Sc2 Zn2 Zr1 (space group Cmcm, no. 63); r2SCAN; saturation magnetization 0.029 T; spin polarisation P(EF) 4 %
Li8 Np1 S6 (space group R-3, no. 148); r2SCAN; saturation magnetization 0.13 T
Li3CePa2Te6 (space group C2/m); r²SCAN+rVV10; saturation magnetization 0.16 T; spin polarisation P(EF) 87 %
Hf1 Ni2 Rh1 (space group P4/mmm, no. 123); r2SCAN; saturation magnetization 0.15 T; spin polarisation P(EF) -67 %
Cr3 Mn3 Nb2 O16 (space group P1, no. 1); r²SCAN+U; saturation magnetization 0.74 T
Ga1 Ni12 Ti3 (space group P-6m2, no. 187); r2SCAN; saturation magnetization 0.036 T; spin polarisation P(EF) -74 %
Ni4Sb (space group Imma); r2SCAN; saturation magnetization 0.31 T; spin polarisation P(EF) -48 %
C12H20MnN6O8S2 (space group C2/m, no. 12); r²SCAN+rVV10; saturation magnetization 0.11 T
As1 Ba1 F1 Rh1 (space group P4/nmm, no. 129); r2SCAN; saturation magnetization 0.055 T; spin polarisation P(EF) 27 %
Fe4 Si2 Y1 (space group Pnnm, no. 58); r2SCAN; saturation magnetization 1.07 T; spin polarisation P(EF) 24 %
C2 Ce1 Cs1 O6 (space group C2/c, no. 15); r²SCAN+U; saturation magnetization 0.075 T
Ba3InSi (space group C2/m); r2SCAN; saturation magnetization 0.009 T; spin polarisation P(EF) -6 %